Calculated properties

Compound, Case, Theory, Remark, Result
bare C54-TiSi2(001), "reaction AcOH → C2H3O2* + H* (by C-H scission; AcOH = acetic acid), 1.57 nm² cell, gas at 10 Pa", transition-state theory on r²SCAN+rVV10, this method missed its lab check on sticking probabilities; includes a rearrangement of the surface; the slab has a lower form; with estimated vibrations, log10 of the prefactor of the reaction from the adsorbed state in s⁻¹ (250 °C) 13.0; log10 of the rate constant of the reaction from the adsorbed state in s⁻¹ (250 °C) -2.7
am-InGaZnO₄, "O atom (bonded to 1 In, 2 Ga and 1 Zn; 2.60 Å from the defect) at an O vacancy holding one H (charge +1; as H on metal; the missing O was bonded to 1 In, 1 Ga and 1 Zn; nearest metals Zn at 2.0 Å, Ga at 2.0 Å, In at 2.5 Å, Ga at 2.7 Å and Ga at 3.1 Å)", r²SCAN, "not checked against measurements; a learned potential made the glass; without the cell's charged background, about 0.2 eV higher per unit of positive charge; with the core hole its sign may differ", initial-state O 1s binding-energy shift (relative to its element's mean in the defect-free film) 0.38 eV; initial-state O 1s binding-energy shift (relative to the same atom without the defect) 0.15 eV
rutile-phase TiO₂ containing 1 In and 1 P in place of Ti atoms per 8 formula units, "lowest-energy configuration found, relaxed to zero stress, space group Cm, parent rutile axes with a ≤ b", PBEsol on r²SCAN+rVV10 geometries, this method missed its lab check, optical permittivity along a 5.97; optical permittivity along b 5.97; optical permittivity along c 7.31
gaseous SbH2, name: antimony dihydride, ωB97M-V//ωB97X-D3(BJ), not checked against measurements, vertical ionization energy 8.63 eV; adiabatic ionization energy 8.63 eV; vertical electron affinity 1.29 eV; adiabatic electron affinity 1.32 eV; anion vertical detachment energy 1.30 eV
a-InGaZnO (In:Ga:Zn = 1:3:2), "O atom (bonded to 3 In and 1 Zn; 3.17 Å from the defect) at an O vacancy holding one H (charge +1; as H on metal; the missing O was bonded to 1 In and 2 Ga; nearest metals Ga at 1.9 Å, Ga at 1.9 Å, In at 2.7 Å, Zn at 3.4 Å and In at 3.5 Å)", r²SCAN, such values missed their lab check; a learned potential made the glass, quadrupole coupling C_Q of ¹⁷O -2.91 MHz; field-gradient asymmetry η 0.52
a-InGaZnO (In:Ga:Zn = 2:1:1), "O atom (bonded to 3 In; 3.49 Å from the defect) at an O vacancy (charge 0; the missing O was bonded to 2 In and 1 Ga; nearest metals In at 1.6 Å, In at 1.8 Å, In at 2.7 Å, Ga at 2.8 Å and Ga at 3.4 Å)", r²SCAN, such values missed their lab check; a learned potential made the glass, quadrupole coupling C_Q of ¹⁷O 4.28 MHz; field-gradient asymmetry η 0.29
the gas-phase reaction ZrI4 + H2O → ZrI3(OH) + HI, -, transition-state theory on CCSD(T)//PBE0-D3(BJ), not checked against measurements; the barrier from the reactants' complex may be much higher, log10 of the rate per molecule in s⁻¹ under 100 Pa of the co-reactant (200 °C) 0.0; log10 of the rate per molecule in s⁻¹ under 100 Pa of the co-reactant (300 °C) 0.6; log10 of the rate per molecule in s⁻¹ under 100 Pa of the co-reactant (400 °C) 1.1
gaseous AlH2(SiH3), name: dihydrido(silyl)aluminium, binary-encounter-Bethe (BEB) theory on Hartree-Fock orbitals with an ωB97M-V threshold, not checked against measurements, total electron-impact ionization cross section at 70 eV 8.62 Å²; total electron-impact ionization cross section at 100 eV 7.85 Å²; total electron-impact ionization cross section at 200 eV 5.66 Å²; total electron-impact ionization cross section at 500 eV 3.08 Å²; total electron-impact ionization cross section at 1000 eV 1.81 Å²